DFT results

Task: estimate the r²SCAN result for Ca2Fe2N3 in C2/m.
Answer: formation energy -0.73 eV/atom